{"compound": "TeO2", "space_group": "Fdd2, orthorhombic", "system": "(010) slab, film thickness 13.2 Å", "method": "HSEsol+SOC", "remark": "doubtful: it includes the strain energy of another functional's geometry", "E_surf [J/m2]": 0.5}
{"compound": "Ba2La4Sb3O2", "space_group": "I4/mmm, tetragonal", "system": "(101) slab, film thickness 9.7 Å", "method": "BEEF-vdW", "remark": "doubtful: it includes the strain energy of another functional's geometry", "E_surf [J/m2]": 0.7}
{"compound": "Sc2Sb", "space_group": "P4/nmm", "system": "(101) surface, 3.7 Å film", "method": "r2SCAN+SOC", "remark": "doubtful: it includes the strain energy of another functional's geometry", "E_surf [J/m2]": 1.5}
{"compound": "BaY2Ag3", "space_group": "P4/mmm, tetragonal", "system": "(110) slab, film thickness 10.5 Å", "method": "PET-OMat-S (machine-learned potential)", "E_surf [J/m2]": 0.6}
{"compound": "ordered InP0.4Sb0.6", "space_group": "Immm, orthorhombic", "system": "(010) slab, film thickness 8.7 Å", "method": "r2SCAN", "E_surf [J/m2]": 0.4}
{"compound": "ordered PbS0.5Se0.5", "space_group": "I4_1/amd, tetragonal", "system": "(110) slab, film thickness 6.4 Å", "method": "HISS+SOC", "remark": "doubtful: it includes the strain energy of another functional's geometry", "E_surf [J/m2]": 0.6}
{"compound": "InGaNAs", "space_group": "Cm, monoclinic", "system": "(010) slab, film thickness 5.5 Å", "method": "rev-vdW-DF2", "remark": "doubtful: it includes the strain energy of another functional's geometry", "E_surf [J/m2]": 0.5}
{"compound": "RhPd4Ni4", "space_group": "I4/mmm, tetragonal", "system": "(110) slab, film thickness 16.8 Å", "method": "MACE-MPA-0 (machine-learned potential)", "E_surf [J/m2]": 1.6}